Within r2SCAN, the 11 O atoms (those within 4 Å of the defect) at interstitial H (charge -1; as H on metal; nearest metals Zn at 1.8 Å, In at 1.9 Å, Ga at 2.6 Å, Zn at 2.7 Å and Ga at 3.4 Å) in low-density amorphous structure of InGaZnO4 at 5.53 grams per cubic centimetre (remark: not checked against measurements; a learned potential made the glass; usually not the lowest form at this charge; without the cell's charged background, about 0.2 eV higher per unit of positive charge) is found to have a mean O 1s binding energy shift in the initial-state approximation, relative to the same atoms without the defect of 0.02 eV.